Simulation summary

1. Ni2InBi in Pmn21, (100) surface, 8.0 Å film: optB88-vdW surface energy 1.1 J/m2
2. beta-mercury sulfide, (110) slab, 16.7 Å film: r2SCAN+rVV10 (remark: doubtful: it includes the strain energy of another functional's geometry) surface energy 0.3 J/m2